First-principles data

Within HSE06, tetragonal ordered Si$_{0.5}$Ge$_{0.5}$(001) surface [No. 91] (4.2-Å-thick slab passivated with hydrogen) is found to have a calculated lowest direct band-gap energy E$_{dir}$ of 3.372 eV.

Within PBEsol+DMFT, V6Zn2N [P4/mmm] is found to have a maximum PM-phase persistent d-shell moment of 0.413 μB, a largest equal-time local magnetic moment of any d shell of 1.957 μB and a mass enhancement factor of 1.449.

Within LDA, monoclinic Sr$_3$Ga$_2$As$_4$ [No. 12] is found to have a DOS within ~0.4 eV of E$_F$ of 0.099 states/eV per atom.

Within PET-OMat-S (machine-learned potential), hexagonal SmCuSi [No. 194] is found to have a formation energy of -0.65 eV/atom.

rhombohedral TaNb$_2$WC$_4$(11-20) surface [No. 160] (6.3 Å thick film) was studied in HSEsol, where its DOS within ~0.2 eV of E$_F$ equals 0.296 states/eV per atom.

Within GW (G0W0 from r2SCAN), a neutral Te antisite on the S site (Te$_{S}$) (site 5 of 5) in monoclinic ordered MoS$_{1.25}$Te$_{0.75}$ [No. 6] (24 atoms per supercell) is found to have a calculated largest energy gap near the Fermi level of 1.086 eV and a calculated occupied-unoccupied gap of 1.086 eV.

Within HSE06, a neutral missing Ni atom (v$_{Ni}$) (site 1 of 2) in rhombohedral Ni$_2$GaGeO$_6$ [No. 146] (40-atom supercell, elemental reference states) (remark: doubtful: it includes the strain energy of another functional's geometry) is found to have a formation enthalpy of 4.64 eV.

Within GAM, Cl substituting for O in alpha-PbO2 [Pbcn] (1 in 16) is found to have a substitutional energy of 0.63 eV.

Sn on the Si site (Sn$_{Si}$) in rhombohedral V$_3$Mn$_4$Si [No. 166] (1 of 4 replaced) was studied in r2SCAN (remark: doubtful), where its substitutional energy equals 2.30 eV.

Within HSE06, Bi on the Se site (Bi$_{Se}$) (site 1 of 2) in monoclinic Cu$_3$PSSe$_3$ [No. 8] (1 of 12 replaced) is found to have a substitutional energy of 1.86 eV.

trigonal WCoNi$_2$Si$_5$(11-20) surface [No. 156] (7.5 Å thick film) was studied in vdW-DF-cx, where its work function φ equals 4.68 eV.

trigonal PdNiAuIn$_2$(11-20) surface [No. 156] (8.7 Å thick film) was studied in HSE06, where its calculated bandgap energy equals 0.00 eV.